Task: estimate the transition-state theory on PBEsol with r2SCAN+rVV10's prefactor result for a lone Mo adatom at a square-microfaceted A step on Os(0001) (remark: the same calculation in r2SCAN+rVV10 missed its lab check on barriers).
Answer: rate constant k(25 °C) per path for descent of the step by hopping 2.1e-08 s⁻¹, rate constant k(100 °C) per path for descent of the step by hopping 0.00026 s⁻¹, rate constant k(250 °C) per path for descent of the step by hopping 12 s⁻¹ and rate constant k(400 °C) per path for descent of the step by hopping 4900 s⁻¹

Q: What does r2SCAN on HSE06 geometries give for a zinc interstitial defect (Zn_{i}) in diamond-cubic germanium (at the measured lattice, charge +1, spin 1/2, about Td symmetry, nucleus: Ge with 4 Ge at 2.45 to 2.51 Å and 1 Zn at 2.57 Å, 2.57 Å from the atom with the most spin, mean of 4 alike) (remark: probably depends on the cell's size; the isotropic part lacks core polarization)?
A: The a_iso(⁷³Ge) is -31.4 MHz and the b(⁷³Ge) (hyperfine tensor with A∥ = a + 2b) is 0.45 MHz.

Q: What does r2SCAN give for an interstitial N2 molecule in a-InGaZnO of composition In:Ga:Zn = 3:2:1 (net charge 0, intact N2 molecule, not metal-bound at either N) (remark: a learned potential made the glass)?
A: The average Bader charge of those N atoms is -0.04 e.

Task: estimate the r2SCAN result for the hafnium–magnesium complex (HfSi–MgSi) in β-silicon nitride [P6_3/m] (total magnetic moment 0 μB for q = 0 and 1 μB for q = -1) (remark: such values missed their lab check).
Answer: ΔE_rel at q = -1, initial geometry q = 0 3.48 eV